Within DFT (r2SCAN), O3-NaTiO2 is found to have an intermediate-to-maximum principal plasma frequency ratio of 1, a flat-surface solar absorptance of 67 %, a luminous transmittance in daylight (10 nm film) of 98 %, a plasmonic quality factor −ε_1/ε_2 at 633 nm of 0.00, a spectral reflectance at 633 nm of 28 % and a polarization contrast in reflectance at 633 nm of 28 points. Sb2S (P-3m1) was studied in r²SCAN+D4 (remark: only rough, in a semimetal), where its intermediate-to-maximum principal plasma frequency ratio equals 1. Within DFT (r2SCAN), Mn3Co4Si (I4/mmm) is found to have an intermediate-to-maximum principal plasma frequency ratio of 0.96, a flat-surface solar absorptance of 47 %, a luminous transmittance in daylight (10 nm film) of 22 %, a plasmonic quality factor −ε_1/ε_2 at 633 nm of 0.00, a spectral reflectance at 633 nm of 41 % and a polarization contrast in reflectance at 633 nm of 0 points. Heusler Co2NbAl was studied in DFT (r2SCAN), where its intermediate-to-maximum principal plasma frequency ratio equals 1, its flat-surface solar absorptance equals 49 %, its luminous transmittance in daylight (10 nm film) equals 13 %, its plasmonic quality factor −ε_1/ε_2 at 532 nm equals 0.00, its spectral reflectance at 532 nm equals 59 % and its polarization contrast in reflectance at 532 nm equals 0 points. Fe13Co2 (C2/m) was studied in DFT (r2SCAN), where its intermediate-to-maximum principal plasma frequency ratio equals 1, its flat-surface solar absorptance equals 39 %, its luminous transmittance in daylight (10 nm film) equals 24 %, its plasmonic quality factor −ε_1/ε_2 at 633 nm equals 0.08, its spectral reflectance at 633 nm equals 55 % and its polarization contrast in reflectance at 633 nm equals 1 points. Within r²SCAN+rVV10, Cu2ZnSnTe3Se (Cm) (remark: only rough, in a semimetal) is found to have an intermediate-to-maximum principal plasma frequency ratio of 0.73. Zr2Se3 (C2/m) was studied in DFT (r2SCAN), where its intermediate-to-maximum principal plasma frequency ratio equals 0.98, its flat-surface solar absorptance equals 56 %, its luminous transmittance in daylight (10 nm film) equals 63 %, its plasmonic quality factor −ε_1/ε_2 at 633 nm equals 0.00, its spectral reflectance at 633 nm equals 29 % and its polarization contrast in reflectance at 633 nm equals 4 points. Pd7Zn (Fm-3m) was studied in DFT (r2SCAN), where its intermediate-to-maximum principal plasma frequency ratio equals 1, its flat-surface solar absorptance equals 26 %, its luminous transmittance in daylight (10 nm film) equals 27 %, its plasmonic quality factor −ε_1/ε_2 at 532 nm equals 0.73, its spectral reflectance at 532 nm equals 65 % and its polarization contrast in reflectance at 532 nm equals 0 points. HfCoGa2 (I4mm) was studied in DFT (r2SCAN), where its intermediate-to-maximum principal plasma frequency ratio equals 1, its flat-surface solar absorptance equals 48 %, its luminous transmittance in daylight (10 nm film) equals 20 %, its plasmonic quality factor −ε_1/ε_2 at 633 nm equals 0.00, its spectral reflectance at 633 nm equals 51 % and its polarization contrast in reflectance at 633 nm equals 1 points. Tb2Co3Ge5 (Ibam) was studied in DFT (r2SCAN), where its intermediate-to-maximum principal plasma frequency ratio equals 0.96, its flat-surface solar absorptance equals 50 %, its luminous transmittance in daylight (10 nm film) equals 27 %, its plasmonic quality factor −ε_1/ε_2 at 633 nm equals 0.00, its spectral reflectance at 633 nm equals 44 % and its polarization contrast in reflectance at 633 nm equals 1 points. Within DFT (r2SCAN), YNi3Si2 (C2/m) is found to have an intermediate-to-maximum principal plasma frequency ratio of 0.90, a flat-surface solar absorptance of 44 %, a luminous transmittance in daylight (10 nm film) of 30 %, a plasmonic quality factor −ε_1/ε_2 at 633 nm of 0.14, a spectral reflectance at 633 nm of 56 % and a polarization contrast in reflectance at 633 nm of 3 points. Within DFT (r2SCAN), Nb3NiSi3 (C2/m) is found to have an intermediate-to-maximum principal plasma frequency ratio of 0.94, a flat-surface solar absorptance of 45 %, a luminous transmittance in daylight (10 nm film) of 24 %, a plasmonic quality factor −ε_1/ε_2 at 555 nm of 0.00, a spectral reflectance at 555 nm of 50 % and a polarization contrast in reflectance at 555 nm of 6 points. Within DFT (r2SCAN), Mn3Al5 (I4/mmm) is found to have an intermediate-to-maximum principal plasma frequency ratio of 1, a flat-surface solar absorptance of 42 %, a luminous transmittance in daylight (200 nm film) of 0.00 %, a plasmonic quality factor −ε_1/ε_2 at 555 nm of 0.04, a spectral reflectance at 555 nm of 57 % and a polarization contrast in reflectance at 555 nm of 15 points. Within DFT (r2SCAN), MnNiSi (Pnma) is found to have an intermediate-to-maximum principal plasma frequency ratio of 0.92, a flat-surface solar absorptance of 45 %, a luminous transmittance in daylight (10 nm film) of 23.2 %, a plasmonic quality factor −ε_1/ε_2 at 555 nm of 0.00, a spectral reflectance at 555 nm of 52 % and a polarization contrast in reflectance at 555 nm of 10 points. Within DFT (r2SCAN), FeSn4 (P4/mmm) is found to have an intermediate-to-maximum principal plasma frequency ratio of 1, a flat-surface solar absorptance of 32 %, a luminous transmittance in daylight (10 nm film) of 9 %, a plasmonic quality factor −ε_1/ε_2 at 633 nm of 0.23, a spectral reflectance at 633 nm of 70 % and a polarization contrast in reflectance at 633 nm of 2 points. ScAg3 (Pmmn) was studied in DFT (r2SCAN), where its intermediate-to-maximum principal plasma frequency ratio equals 0.91, its flat-surface solar absorptance equals 40 %, its luminous transmittance in daylight (10 nm film) equals 36 %, its plasmonic quality factor −ε_1/ε_2 at 633 nm equals 0.33, its spectral reflectance at 633 nm equals 58 % and its polarization contrast in reflectance at 633 nm equals 13 points. Within DFT (r2SCAN), LuScO2 (R-3m) (remark: only rough, in a semimetal) is found to have an intermediate-to-maximum principal plasma frequency ratio of 1. Cu5Si2 (Cmcm) was studied in DFT (r2SCAN), where its intermediate-to-maximum principal plasma frequency ratio equals 0.95, its flat-surface solar absorptance equals 21 %, its luminous transmittance in daylight (200 nm film) equals 0.00 %, its plasmonic quality factor −ε_1/ε_2 at 555 nm equals 1.59, its spectral reflectance at 555 nm equals 68 % and its polarization contrast in reflectance at 555 nm equals 36 points. Within DFT (r2SCAN), Y5Ge3C (P63/mcm) is found to have an intermediate-to-maximum principal plasma frequency ratio of 0.38, a flat-surface solar absorptance of 54 %, a luminous transmittance in daylight (200 nm film) of 0.00 %, a plasmonic quality factor −ε_1/ε_2 at 555 nm of 0.00, a spectral reflectance at 555 nm of 44 % and a polarization contrast in reflectance at 555 nm of 10 points. NbVInC (P-3m1) was studied in DFT (r2SCAN), where its intermediate-to-maximum principal plasma frequency ratio equals 1, its flat-surface solar absorptance equals 47 %, its luminous transmittance in daylight (10 nm film) equals 23 %, its plasmonic quality factor −ε_1/ε_2 at 633 nm equals 0.00, its spectral reflectance at 633 nm equals 49 % and its polarization contrast in reflectance at 633 nm equals 3 points. Sc4Pt3Ga (Im-3m) was studied in DFT (r2SCAN), where its intermediate-to-maximum principal plasma frequency ratio equals 1, its flat-surface solar absorptance equals 40 %, its luminous transmittance in daylight (10 nm film) equals 48 %, its plasmonic quality factor −ε_1/ε_2 at 633 nm equals 0.52, its spectral reflectance at 633 nm equals 53 % and its polarization contrast in reflectance at 633 nm equals 0 points. TmIr3B2 (P6/mmm) was studied in DFT (r2SCAN), where its intermediate-to-maximum principal plasma frequency ratio equals 0.54, its flat-surface solar absorptance equals 44 %, its luminous transmittance in daylight (10 nm film) equals 23 %, its plasmonic quality factor −ε_1/ε_2 at 633 nm equals 0.00, its spectral reflectance at 633 nm equals 53 % and its polarization contrast in reflectance at 633 nm equals 21 points. Within DFT (r2SCAN), ThAl4Si2 (Cmmm) is found to have an intermediate-to-maximum principal plasma frequency ratio of 0.88, a flat-surface solar absorptance of 22 %, a luminous transmittance in daylight (10 nm film) of 12 %, a plasmonic quality factor −ε_1/ε_2 at 633 nm of 0.73, a spectral reflectance at 633 nm of 74 % and a polarization contrast in reflectance at 633 nm of 10 points. Within DFT (r2SCAN), AcHf2N3 (Immm) is found to have an intermediate-to-maximum principal plasma frequency ratio of 0.79, a flat-surface solar absorptance of 56 %, a luminous transmittance in daylight (10 nm film) of 48 %, a plasmonic quality factor −ε_1/ε_2 at 633 nm of 0.00, a spectral reflectance at 633 nm of 35 % and a polarization contrast in reflectance at 633 nm of 30 points. Ti2SbP (P63/mmc) was studied in DFT (r2SCAN), where its intermediate-to-maximum principal plasma frequency ratio equals 1, its flat-surface solar absorptance equals 48 %, its luminous transmittance in daylight (200 nm film) equals 0.00 %, its plasmonic quality factor −ε_1/ε_2 at 555 nm equals 0.00, its spectral reflectance at 555 nm equals 42 % and its polarization contrast in reflectance at 555 nm equals 3 points. Y5CSe4 (R-3m) was studied in DFT (r2SCAN), where its intermediate-to-maximum principal plasma frequency ratio equals 1, its flat-surface solar absorptance equals 50 %, its plasmonic quality factor −ε_1/ε_2 at 1550 nm equals 1.53, its spectral reflectance at 1550 nm equals 86 % and its polarization contrast in reflectance at 1550 nm equals 12 points. ScHfPt6 (P63/mmc) was studied in DFT (r2SCAN), where its intermediate-to-maximum principal plasma frequency ratio equals 0.93, its flat-surface solar absorptance equals 46 %, its luminous transmittance in daylight (200 nm film) equals 0.00 %, its plasmonic quality factor −ε_1/ε_2 at 555 nm equals 0.00, its spectral reflectance at 555 nm equals 54 % and its polarization contrast in reflectance at 555 nm equals 1 points. Within r²SCAN+rVV10, Cu2ZnSnTe3S (Cm) (remark: only rough, in a semimetal) is found to have an intermediate-to-maximum principal plasma frequency ratio of 0.73. Within DFT (r2SCAN), Mg2IrSn (F-43m) is found to have an intermediate-to-maximum principal plasma frequency ratio of 1, a flat-surface solar absorptance of 48 %, a luminous transmittance in daylight (10 nm film) of 36 %, a plasmonic quality factor −ε_1/ε_2 at 633 nm of 0.00, a spectral reflectance at 633 nm of 36 % and a polarization contrast in reflectance at 633 nm of 0 points. ScTi2N2 (R-3m) was studied in DFT (r2SCAN), where its intermediate-to-maximum principal plasma frequency ratio equals 1, its flat-surface solar absorptance equals 52 %, its luminous transmittance in daylight (10 nm film) equals 38 %, its plasmonic quality factor −ε_1/ε_2 at 633 nm equals 0.00, its spectral reflectance at 633 nm equals 47 % and its polarization contrast in reflectance at 633 nm equals 15 points. Within r²SCAN+rVV10, Y10Sn3Te3 (P-62m) is found to have an intermediate-to-maximum principal plasma frequency ratio of 0.70, a flat-surface solar absorptance of 53 %, a luminous transmittance in daylight (10 nm film) of 33 %, a plasmonic quality factor −ε_1/ε_2 at 633 nm of 0.00, a spectral reflectance at 633 nm of 46 % and a polarization contrast in reflectance at 633 nm of 1 points. ZrNb3C4 (R-3m) was studied in DFT (r2SCAN), where its intermediate-to-maximum principal plasma frequency ratio equals 1, its flat-surface solar absorptance equals 43 %, its luminous transmittance in daylight (200 nm film) equals 0.00 %, its plasmonic quality factor −ε_1/ε_2 at 555 nm equals 0.00, its spectral reflectance at 555 nm equals 34 % and its polarization contrast in reflectance at 555 nm equals 5 points.